{"compound": "HfWVC2", "space_group": "#160", "method": "r²SCAN", "ρλ figure of merit for basal-plane transport [10⁻¹⁶ Ω m²]": 15.66, "out-of-plane (c-axis) ρλ product [10⁻¹⁶ Ω m²]": 15.67, "Hill-averaged Poisson ratio": 0.240, "speed of sound (longitudinal, polycrystalline) [km s⁻¹]": 6.164, "S-wave velocity of the polycrystalline material [km s⁻¹]": 3.605, "θD^el [K]": 519.8}
{"compound": "wolfram (W)", "space_group": "#191", "method": "PBEsol", "ρλ figure of merit for basal-plane transport [10⁻¹⁶ Ω m²]": 7.202, "out-of-plane (c-axis) ρλ product [10⁻¹⁶ Ω m²]": 3.626}
{"compound": "NiAs-type SnCu", "system": "uniaxial strain ε = +1% along [0001]", "method": "PBEsol", "ρλ figure of merit for basal-plane transport [10⁻¹⁶ Ω m²]": 8.572, "out-of-plane (c-axis) ρλ product [10⁻¹⁶ Ω m²]": 10.21, "strain energy [meV per atom]": 0.758, "σ (uniaxial, tension positive) [GPa]": 1.300}
{"compound": "TiAgIn2", "space_group": "P3m1", "method": "PBEsol", "ρλ figure of merit for basal-plane transport [10⁻¹⁶ Ω m²]": 16.13, "out-of-plane (c-axis) ρλ product [10⁻¹⁶ Ω m²]": 50.81}
{"compound": "rock-salt lanthanum monosulphide", "space_group": "#225", "system": "+3% equibiaxial strain in (001)", "method": "RPBE", "ρλ figure of merit for basal-plane transport [10⁻¹⁶ Ω m²]": 12.79, "out-of-plane (c-axis) ρλ product [10⁻¹⁶ Ω m²]": 11.02, "strain energy [meV per atom]": 25.70, "mean in-plane stress σ∥ (positive = tensile) [GPa]": 4.784}
{"compound": "fcc Ir", "space_group": "Fm-3m", "system": "+3% biaxial strain in the (001) plane, other dimensions held", "method": "PBEsol", "ρλ figure of merit for basal-plane transport [10⁻¹⁶ Ω m²]": 3.718, "out-of-plane (c-axis) ρλ product [10⁻¹⁶ Ω m²]": 3.982, "strain energy [meV per atom]": 65.21, "mean in-plane stress σ∥ (positive = tensile) [GPa]": 22.75}
{"compound": "hexagonal niobium diboride", "method": "r²SCAN", "ρλ figure of merit for basal-plane transport [10⁻¹⁶ Ω m²]": 6.061, "out-of-plane (c-axis) ρλ product [10⁻¹⁶ Ω m²]": 5.839}
{"compound": "α-elemental tantalum", "system": "-0.5% equibiaxial strain in (001)", "method": "r²SCAN", "ρλ figure of merit for basal-plane transport [10⁻¹⁶ Ω m²]": 4.273, "out-of-plane (c-axis) ρλ product [10⁻¹⁶ Ω m²]": 4.405, "strain energy [meV per atom]": 0.557, "mean in-plane stress σ∥ (positive = tensile) [GPa]": -1.024}
{"compound": "Hf2Au", "space_group": "#139", "system": "+0.8% equibiaxial strain in (001)", "method": "r²SCAN", "ρλ figure of merit for basal-plane transport [10⁻¹⁶ Ω m²]": 19.35, "out-of-plane (c-axis) ρλ product [10⁻¹⁶ Ω m²]": 32.90, "strain energy [meV per atom]": 1.306, "mean in-plane stress σ∥ (positive = tensile) [GPa]": 1.267}
{"compound": "rock-salt zirconium(III) nitride", "space_group": "#225", "system": "(001) biaxial strain, ε∥ = -3%, ε⊥ = 0", "method": "PBE", "ρλ figure of merit for basal-plane transport [10⁻¹⁶ Ω m²]": 6.288, "out-of-plane (c-axis) ρλ product [10⁻¹⁶ Ω m²]": 6.641, "strain energy [meV per atom]": 49.44, "mean in-plane stress σ∥ (positive = tensile) [GPa]": -23.42}
{"compound": "L10 titanium monoaluminide", "system": "-3% equibiaxial strain in (001)", "method": "PBEsol", "ρλ figure of merit for basal-plane transport [10⁻¹⁶ Ω m²]": 7.543, "out-of-plane (c-axis) ρλ product [10⁻¹⁶ Ω m²]": 9.010, "mean in-plane stress σ∥ (positive = tensile) [GPa]": -5.682}
{"compound": "CsCl-type LuAu", "system": "+1.5% equibiaxial strain in (001)", "method": "PBEsol", "ρλ figure of merit for basal-plane transport [10⁻¹⁶ Ω m²]": 11.01, "out-of-plane (c-axis) ρλ product [10⁻¹⁶ Ω m²]": 12.47, "mean in-plane stress σ∥ (positive = tensile) [GPa]": 2.325}